First-principles data

orthorhombic AlMoO₈Sr₄ (Cmmm, #65), neutral vacant strontium site (site 1 of 2), 28-atom simulation cell, with respect to the elemental phases
functional: PBEsol
E_form: 3.90 eV

tetragonal CaLa₂Si₂ (P4/mbm, #127), neutral vacant lanthanum site, 30-atom simulation cell, with respect to the elemental phases
functional: LDA
remark: doubtful: it includes the strain energy of another functional's geometry
E_form: 3.57 eV